When the reaction SiH3CH3* → CH3* + SiH3* on Co/Si-terminated CoSi(100) precovered with 1.3 iPr-amd per nm² (1.56 nm² cell, iPr-amd: N,N'-diisopropylacetamidinate) is calculated with r2SCAN+rVV10//rev-vdW-DF2 (remark: the same calculation in rev-vdW-DF2 missed its lab check on clean surfaces' barriers; the barrier may be too high, as the path starts above the reactants' lowest state; the clean surface was searched harder than the layer; the slab's lower magnetic state isn't used; the clean surface's cell may differ in width; the clean surface's value is doubtful), the difference in gas-referenced transition-state energy between the covered and clean surfaces (covered − clean) is 0.14 eV. When the H_i–La_Hf complex in HfO2 (hafnium(IV) oxide) [Pca21, orthorhombic] (charge +1, spin 1/2, about C1 symmetry, nucleus: Hf with 7 O at 2.02 to 2.24 Å, 2.11 Å from the atom with the most spin) is calculated with PBEsol on HSE06 geometries (remark: a lower, rearranged state exists; the electron may be partly the host's own; the isotropic part lacks core polarization), the ¹⁷⁷Hf isotropic hyperfine parameter a_iso is -17.1 MHz and the ¹⁷⁷Hf anisotropic hyperfine parameter b (A∥ = a + 2b) is -0.77 MHz. When interstitial Sb (Sb_i) diffusion in NbN (niobium(III) nitride) [P-6m2, hexagonal] is calculated with r2SCAN meta-GGA, the Bader charge on Sb in the most stable configuration is -0.64 e, the m_Sb, lowest-energy state is 0 Bohr magnetons, the relaxation volume in the lowest-energy state is 33.2 Å³, the shortest Sb–Nb interatomic distance in the most stable configuration is 2.46 Å and the shortest Sb–N interatomic distance in the most stable configuration is 2.95 Å. We ran DD-r2SCAN on N on C's site next to O on C's site in 4H-SiC [P63mc] (on the hexagonal site of C and the quasi-cubic site of C, net spin 0 μB at charge +1 and 1 μB at charge 0, in a metastable form at charge +1) (remark: one charge is never the lowest (negative U)) and found that its (1+/0) donor level above the valence band is 3.00 eV and its (1+/0) donor level below the conduction band is 0.50 eV. We ran r2SCAN+rVV10 with HSE06 band edges on the point defect Mn_i in GaAlSb2 [P-4m2, tetragonal] (chemically ordered alloy, growth conditions giving the lowest formation energy, Δμ(Mn) = -0.45 eV with respect to elemental Mn) (remark: a lower state may be missing; not checked against measurements) and found that its ΔE_f(q = +2) with the Fermi energy at the VBM is 0.87 eV, its ΔE_f(q = +1) with the Fermi energy at the VBM is 1.37 eV, its ΔE_f(q = -1) with the Fermi energy at the VBM is 4.00 eV, its ΔE_f(q = -2) with the Fermi energy at the VBM is 5.55 eV and its formation energy for E_F in the middle of the band gap is 1.92 eV. When the ligand transfer F* + HCl → Cl* + HF, which hands Cl to a top Pb atom (originally bonded to 7 F) on (111) crystal plane of beta-phase PbF2, as a surface (periodic surface cell, 1.35 nm² in area) is calculated with r2SCAN+rVV10 (remark: may include a rearrangement of the surface; other bonds change too), the ZPE correction to the reaction energy (separated reactants → separated products) is 0.06 eV. We ran LAK on r2SCAN geometries on an O atom (bonded to 4 In and 1 Zn; 3.06 Å from the defect) at interstitial H (charge -1; as H on metal; nearest metals In at 1.9 Å, In at 1.9 Å, In at 2.5 Å, In at 3.1 Å and In at 3.4 Å) in amorphous indium-zinc oxide (2:1 In:Zn) (remark: such values missed their lab check; a learned potential made the glass; the structure isn't a minimum in HSE06; usually not the lowest form at this charge; includes a lasting rearrangement of the glass) and found that its ¹⁷O quadrupole coupling C_Q (eQV_zz/h) is -1.42 MHz. When the band of the rock of NH2 bonded to Hf (one mode per cell) at the reacting site before the step N-HfCl(NH2)2* + NH3 → N-Hf(NH2)3* + HCl (earlier: HfCl4 binds at N-H and loses Cl as HCl, then NH3 replaces the grafted group's Cl with NH2, releasing HCl (twice)) on β-Si3N4(0001) with 6.0 NH2 and 6.0 NH per nm² (1.5 nm² cell) is calculated with DFT (PBEsol) (remark: not checked against measurements; less sure, as it couples to atoms that were held), the per-cell infrared absorption intensity for light polarized normal to the surface is 15 km/mol. We ran PBEsol on HSE06 geometries on the point defect Hg_In in bixbyite diindium trioxide (charge 0, spin 1/2, on the In site with 6 O at a mean 2.19 Å, about C2 symmetry, nucleus: In with 6 O at 2.12 to 2.23 Å, 2.23 Å from the atom with the most spin, mean of 2 alike) (remark: the isotropic part lacks core polarization) and found that its isotropic part of the ¹¹⁵In hyperfine interaction is -52.4 MHz and its anisotropic ¹¹⁵In hyperfine interaction constant b (A∥ = a + 2b) is -0.56 MHz. When the point defect Mo_i in zinc-blende gallium monoarsenide [F-43m, cubic] (energetically preferred configuration in each charge state) is calculated with HSE06 hybrid DFT, the (1+/0) donor level above the valence band is 0.86 eV, the pressure coefficient of ε(+1/0) − E_V is -15 meV/GPa and the rate of change with pressure of E_C − E_T for the (+1/0) level is 132 meV/GPa. When the Ti_Mg–Sc_Mg complex in B1 magnesium monoxide (charge 0, spin 3/2, about C2v symmetry, nucleus: O with 5 Mg at 2.09 to 2.14 Å and 1 Sc at 2.13 Å, 3.55 Å from the atom with the most spin, mean of 2 alike) is calculated with HSE06 hybrid DFT, the ¹⁷O isotropic hyperfine coupling constant is -0.69 MHz, the uniaxial hyperfine constant b of the oxygen-17 nucleus (A∥ = a + 2b) is -0.54 MHz, the ¹⁷O nuclear quadrupole coupling e²Qq/h is 0.52 MHz, the EFG asymmetry parameter η is 0.50, the ∫(ρ↑ − ρ↓) dV over the atom's Voronoi cell is 0.015 electrons and the p-projected spin magnetization within the atom's PAW sphere is 0.002 electrons. We ran r2SCAN meta-GGA on Al diffusion along the Σ11 symmetric tilt grain boundary of fcc Cu with boundary plane (332) and tilt axis [1-10] (remark: this method missed its lab check; may depend on the cell's width) and found that its Al interstitial(cy) migration barrier along [11-3] is 1.32 eV. We ran a mean-field microkinetic model on rev-vdW-DF2 (worse than guessing on published processes) on thermal ALD of Mo3Si on Si-terminated Mo3Si(110) from Mo((CH3)3CN)2(N(CH3)2)2, then SiHCl3, then H2 (doses: 10 Pa for 2 s then 100 Pa for 10 s then 100 Pa for 10 s, with 5 s purges) (remark: this model missed its lab check; growth from the precursor alone may be false; the model has no sink for the precursor's carbon, so any that stays limits growth; some by-products' volatility is assumed; saturation is unsure, as dense layers rebuild the surface; unlimited, CVD-like growth from an endless supply of gas, off the film's composition, with solid C favoured; the precursor alone deposits more if its residues can form a compound) and found that its net growth per cycle (GPC) of Si at 400 °C is 170 atoms/nm². When a Si dangling bond (backed by two O and one Si) with added Br near the interface of SiO2 on Si(110) (depth in a-SiO2 = 1.4 Å, relative to interface 1) is calculated with HSE06 hybrid DFT (remark: one site in one model), the net spin magnetic moment in charge state 0 is 0.00 Bohr magnetons, the nearest-neighbor distance of the Br atom, to Si, charge state 0 is 2.197 Å and the q_IAO(Br), charge state 0 is -0.21 e. When Si3H8(ads) → SiH3SiHSiH3(ads) + H(ads) on Si-terminated CoSi2(111), CO-precovered at 3.6 nm⁻² (slab area 1.12 × 10⁻¹⁴ cm² per cell) is calculated with r2SCAN+rVV10//rev-vdW-DF2 (remark: the same calculation in rev-vdW-DF2 missed its lab check on clean surfaces' barriers; an adsorbed state may be short-lived), the reverse barrier height, E_b,rev, from products at infinite separation on the surface is 1.34 eV. When Co at the coherent Cu(111)/bilayer h-BN interface (solute coverage 1 atom per 0.66 nm², 1:1 coincidence cell, 0° rotation, BN strained 0.7% and 0.7%) is calculated with RPBE+D4 (remark: the same calculation in r2SCAN missed its lab check; an idealized interface, with no sites tried inside the BN; its dispersion energy is unsure; its electronic state is unsure; includes a transfer of charge that parted faces wouldn't have), the Rice-Wang strengthening energy per solute atom (positive = strengthening, negative = embrittling), solute remaining on the BN surface is 3.76 eV. When a single tin adatom at an A-type step, with its square microfacet, on Pt(111) is calculated with r2SCAN+rVV10 (remark: the slab's magnetism may be an artefact), the E_step − E_terrace (adatom at the lower step edge) is -0.755 eV. We ran ωB97M-V//ωB97X-D3(BJ) on the gas-phase ligand exchange Cu(P(CH3)3)(acac) + Al(CH3)3 → Cu(P(CH3)3)(CH3) + Al(acac)(CH3)2 (acac: acetylacetonate) and found that its transmission coefficient κ (Eckart tunneling, highest TS, 100 °C) is 1, its transmission coefficient κ (Eckart tunneling, highest TS, 200 °C) is 1, its transmission coefficient κ (Eckart tunneling, highest TS, 300 °C) is 1 and its transmission coefficient κ (Eckart tunneling, highest TS, 400 °C) is 1. When a Ga atom (bonded to 5 O; 3.92 Å from the defect) at interstitial H (charge -1; as a hydroxyl; nearest metals Ga at 2.5 Å, Ga at 2.6 Å, In at 2.7 Å, In at 3.2 Å and Ga at 3.2 Å) in amorphous In-Ga oxide (In:Ga = 1:2) is calculated with r2SCAN meta-GGA (remark: not checked against measurements; a learned potential made the glass; metals trap two of the electrons, and in HSE06 such forms are almost never as stable as charge +1; without the cell's charged background, about 0.2 eV higher per unit of positive charge; with the core hole its sign may differ), the Ga 1s XPS binding energy shift (initial-state approximation) referenced to the mean of all Ga sites in the defect-free film is -0.04 eV and the ΔE_B(Ga 1s, initial state) with respect to the same site in the defect-free cell is 0.02 eV. When intact adsorbed CpH on pristine Ru(0001) (surface coverage 0.99 nm⁻²) is calculated with r2SCAN on r2SCAN+rVV10 geometries, the Φ (with adsorbate) is 4.09 eV. We ran rev-vdW-DF2 on an ordered monolayer of the sulfonic acid C12H26O3S (R-SO3H → RSO3* + H*, R = dodecyl, H* on a surface anion) on unmodified GaN (10-10) surface (2.43 molecules per square nanometre, with 2 in the computational cell) and found that its gauche defect count of the molecular tails is 0 per cell, its mean count of surface attachment bonds is 2 per molecule and its average O(molecule)–Ga(surface) bond distance is 2.00 Å. We ran r2SCAN meta-GGA on an O atom (bonded to 4 Ga; 3.66 Å from the defect) at interstitial H (charge -1; as a hydroxyl; nearest metals Ga at 2.2 Å, Ga at 2.4 Å, In at 2.7 Å, In at 3.0 Å and Ga at 3.2 Å) in amorphous indium-gallium oxide (1:5 In:Ga) (remark: such values missed their lab check; a learned potential made the glass; metals trap two of the electrons, and in HSE06 such forms are almost never as stable as charge +1; includes a lasting rearrangement of the glass) and found that its ¹⁷O quadrupole coupling C_Q (eQV_zz/h) is -4.14 MHz and its EFG asymmetry parameter η is 0.54. We ran HSE06 ΔSCF on r2SCAN geometries on a Ga atom (with a share of the trapped electrons; neighbours O at 1.81, 1.96 and 1.99 Å; nearest metal Ga at 2.59 Å; 1.46 Å from the defect) at an O vacancy with one H 2.8 Å away (charge -1; as H on metal; the missing O was bonded to 2 Ga and 1 Zn; the metals nearest to the vacant site are Ga at 1.5 Å, Ga at 1.5 Å, Zn at 2.6 Å, Ga at 3.5 Å and Zn at 3.5 Å) in amorphous gallium-zinc oxide (2:1 Ga:Zn) (remark: not checked against measurements; a learned potential made the glass; metals trap two of the electrons; without the cell's charged background, about 0.2 eV higher per unit of positive charge) and found that its ΔBE(Ga 2p) relative to the Ga mean in the defect-free film is -0.58 eV. We ran HSE06 on r2SCAN geometries on an O atom (bonded to 2 In and 2 Zn; 2.84 Å from the defect) at interstitial H (charge -1; as H on metal; nearest metals Zn at 1.6 Å, Zn at 1.7 Å, Zn at 3.2 Å, Zn at 3.2 Å and Zn at 3.2 Å) in amorphous indium-zinc oxide (1:2 In:Zn) (remark: such values missed their lab check; a learned potential made the glass; usually not the lowest form at this charge) and found that its ¹⁷O quadrupole coupling C_Q (eQV_zz/h) is 0.59 MHz.